First-principles data

Al4(P2S6)3 (space group C2, no. 5), at 600 K
functional: r²SCAN+rVV10
frequency below which heat is carried in 100 nm grains (50%): 56 cm-1
frequency below which heat is carried in 100 nm grains (90%): 94 cm-1

Sr3Si2B6O16 (space group P-1, no. 2), at 300 K
functional: r2SCAN
frequency below which heat is carried in 100 nm grains (50%): 82 cm-1
frequency below which heat is carried in 100 nm grains (90%): 356 cm-1

BaY2Si2O7F2 (space group P-1, no. 2), at 600 K
functional: r2SCAN
frequency below which heat is carried in 100 nm grains (50%): 59 cm-1
frequency below which heat is carried in 100 nm grains (90%): 335 cm-1

KMnP (space group P4/nmm, no. 129), at 600 K
functional: r2SCAN
frequency below which heat is carried in 100 nm grains (50%): 71 cm-1
frequency below which heat is carried in 100 nm grains (90%): 134 cm-1

PdAuF6 (space group P-1), at 300 K
functional: r²SCAN+rVV10
frequency below which heat is carried in 100 nm grains (50%): 53 cm-1
frequency below which heat is carried in 100 nm grains (90%): 283 cm-1

Ca5As4P4 (space group C2/m, no. 12), at 600 K
functional: r2SCAN
frequency below which heat is carried in 100 nm grains (50%): 87 cm-1
frequency below which heat is carried in 100 nm grains (90%): 159 cm-1

BaYCuCoO5 (space group P4mm, no. 99), at 600 K
functional: r²SCAN+U
frequency below which heat is carried in 100 nm grains (50%): 93 cm-1
frequency below which heat is carried in 100 nm grains (90%): 414 cm-1

ZnO (space group R3m), at 300 K
functional: r2SCAN
frequency below which heat is carried in 100 nm grains (50%): 104 cm-1
frequency below which heat is carried in 100 nm grains (90%): 201 cm-1